{"compound": "Zr5Pb2C3", "space_group": "R-3m", "method": "DFT (r2SCAN)", "elongation of the equilibrium crystal shape": 1.03, "particle flatness (Wulff model)": 1, "largest {hkl} Wulff area fraction [%]": 37, "area-weighted mean surface energy from the Wulff construction [J/m2]": 1.653, "nanoparticle formation energy (size 5 nm) [eV/atom]": -0.621, "particle sphericity from the Wulff construction": 0.92}
{"compound": "AgBiO₂", "space_group": "P2₁/m, #11", "method": "DFT (r2SCAN)", "ΔHf [eV/atom]": -0.85}
{"compound": "La₃Pt₄Zn₄", "space_group": "Immm, #71", "system": "(114) surface", "method": "DFT (r2SCAN)", "work function [eV]": 3.34}
{"compound": "Ag2BeSiTe4", "space_group": "I-4", "method": "hybrid DFT (HSE06)", "cell volume per atom [Å^3/atom]": 28.1}
{"compound": "MgHf3N", "space_group": "Cmcm", "method": "r²SCAN, Reuss's bound at 300 K", "r2SCAN-calculated K_Reuss at 300 K [GPa]": 114.9}
{"compound": "monoclinic LiMnO2", "space_group": "C2/m", "system": "start: r²SCAN", "method": "G0W0@r²SCAN", "G0W0 quasiparticle band gap (r2SCAN starting point) [eV]": 3.32, "minimum direct quasiparticle gap within a single spin channel (G_0W_0, r²SCAN starting point) [eV]": 3.34, "CBM exchange splitting ΔEex (G₀W₀/r²SCAN) [eV]": 0.00, "valence band edge spin splitting (G0W0 on r2SCAN) [eV]": 0.00}
{"compound": "Fe₅Ni₃", "space_group": "P4/mmm, #123", "system": "(100) surface", "method": "DFT (r2SCAN)", "γ_surf [J/m2]": 2.56}
{"compound": "Sc₂Pt", "space_group": "Pnma, #62", "system": "(201) surface", "method": "DFT (r2SCAN)", "γ_surf [J/m2]": 1.41}